When clean Ir(111) (slab cell with a surface area of 1.02 nm²) is calculated with r2SCAN+rVV10, the electronic work function (eWF) is 5.63 eV.
When an isolated [110] wire in vacuum, 1.02 nm in diameter, of cubic Cu [Fm-3m, No. 225] (18-atom repeat unit) is calculated with RPBE on rescaled r2SCAN geometries (remark: this method missed its lab check on elements' work functions), the workfunction ϕ is 4.24 eV.
We ran rev-vdW-DF2 on an adlayer of NH2 on Mo(110) (1.12 nm² cell) and found that its Φ(θ = 7.1 nm⁻²) is 2.97 eV, its adsorbate Bader charge, averaged over the adlayer, at 7.1 adsorbates/nm² is -0.55 e, its Φ(θ = 8.0 nm⁻²) is 2.81 eV, its adsorbate Bader charge, averaged over the adlayer, at 8.0 adsorbates/nm² is -0.55 e, its Φ(θ = 8.9 nm⁻²) is 2.70 eV and its adsorbate Bader charge, averaged over the adlayer, at 8.9 adsorbates/nm² is -0.55 e.
When an isolated [2-1-10] wire in vacuum, 0.44 nm in diameter, of hexagonal Ru [P63/mmc, No. 194] (3-atom repeat unit) is calculated with DFT-r2SCAN (remark: this method missed its lab check on elements' work functions; magnetic here, unlike the bulk, perhaps spuriously), the workfunction ϕ is 4.33 eV.
When initially bare Al(111), after adsorbing 1.2 H per nm² (0.83 nm² cell) is calculated with rev-vdW-DF2//r2SCAN+rVV10 (remark: r2SCAN+rVV10 missed its lab check on level shifts), the vacuum level relative to the Fermi level is 4.21 eV and the ΔΦ relative to the unmodified surface is -0.03 eV.
We ran PBEsol on rescaled r2SCAN geometries on a freestanding 0.74 nm (111) film of cubic NiAl [Pm-3m, No. 221] (atomic layers: 9, termination: Al on both faces) (remark: this method missed its lab check on elements' work functions) and found that its workfunction ϕ is 4.38 eV.
When pseudomorphic niobium on titanium (0001) (film thickness 1 ML) is calculated with r2SCAN+rVV10 (remark: the slab's magnetism may be an artefact), the vacuum level relative to the Fermi level is 4.90 eV, the nearest-neighbor distance from the first layer to substrate Ti is 2.73 angstrom, the magnitude of the topmost atomic layer's Hirshfeld magnetic moment per atom (spin only) is 0.00 μB and the first moment of the top layer's d-projected DOS relative to EF is 0.96 eV.
When an adsorbed layer of N(CH3)2 on Al-terminated Al3Ta(110) (lateral cell area: 1.4 nm²) is calculated with rev-vdW-DF2 (remark: a forced packing, past saturation), the Φ(θ = 6.5 nm⁻²) is 3.33 eV and the adsorbate Bader charge, averaged over the adlayer, at 6.5 adsorbates/nm² is -0.88 e.
We ran rev-vdW-DF2 on molecularly adsorbed 1,3-cyclohexadiene on Rh (211) (1.07 nm² cell, chd: 1,3-cyclohexadiene) and found that its Φ(θ = 3.7 nm⁻²) is 3.56 eV and its adsorbate Bader charge, averaged over the adlayer, at 3.7 adsorbates/nm² is -0.26 e.
When initially bare NiSi(010), in the setting Pnma, whose b is the shortest axis, after adsorbing 0.9 H per nm² (1.13 nm² cell) is calculated with r2SCAN+rVV10 (remark: the starting surface has a lower form), the vacuum level relative to the Fermi level is 4.80 eV and the ΔΦ relative to the unmodified surface is 0.01 eV.
When an adlayer of NO on Si-terminated CoSi2(111) (1.12 nm² cell) is calculated with rev-vdW-DF2 (remark: the surface itself rearranges; at best metastable in rev-vdW-DF2), the Φ(θ = 8.1 nm⁻²) is 5.96 eV and the adsorbate Bader charge, averaged over the adlayer, at 8.1 adsorbates/nm² is -2.07 e.
We ran RPBE on rescaled r2SCAN geometries on a freestanding 1.7 nm (001) film of orthorhombic TiSi2 [Fddd, No. 70] (slab of 8 atomic planes plus an ordered array of 5.1 nitrogen adatoms per nm² on the upper face, indexed with a shortest and c longest) (remark: this method missed its lab check on elements' work functions) and found that its electron work function W, mean of the top and bottom sides is 3.90 eV.